First-principles data

Calculations on a sulfur–magnesium defect pair (S_{C}–Mg_{Si}) in 4H-carborundum (4H polytype, charge +1, spin 1/2, on the quasi-cubic site of C and the quasi-cubic site of Si, about C1 symmetry, nucleus: C with 3 Si at 1.85 to 1.87 Å and 1 Mg at 2.10 Å, with the most spin) with DD-PBE0 on HSE06 geometries yield a carbon-13 contact hyperfine coupling of 34.0 MHz, a dipolar ¹³C hyperfine coupling constant T (A∥ = a_iso + 2T) of 39.6 MHz and an atomic spin population (Voronoi partitioning) of 0.408 electrons. With r2SCAN on HSE06 geometries, we obtain for Ag on C's site in C (Fd-3m) (charge -1, spin 1, about C3v symmetry, nucleus: C with 4 C at 1.54 to 1.56 Å, 2.97 Å from the atom with the most spin, mean of 3 alike) (remark: in a test radical the isotropic part was over 25% off the all-electron value) a carbon-13 contact hyperfine coupling of 5.65 MHz and a dipolar ¹³C hyperfine coupling constant T (A∥ = a_iso + 2T) of -0.52 MHz.